* KCu2H3P2O8F2 (C2/m): r²SCAN+U+rVV10 (remark: the magnetic order is undecided) maximum local moment m_max 0.77 Bohr magnetons, magnetization 0.12 T, energy advantage of parallel spin alignment over the best alternative arrangement 0.0 meV per magnetic atom
* Sc₂CuSe (Cmcm): r²SCAN mean atomic volume 19 Å3/atom
* CaPdIn4 (Cmcm), (150) surface: r²SCAN+rVV10 surface energy σ 0.9 J/m2
* Nb3Al (P63/mmc): r²SCAN rms group velocity of electrons at the Fermi energy 2.86 10⁵ m/s, ω_p,a 2.99 eV, Drude plasma frequency for E ∥ b 2.99 eV, plasma frequency ω_p along c 5.25 eV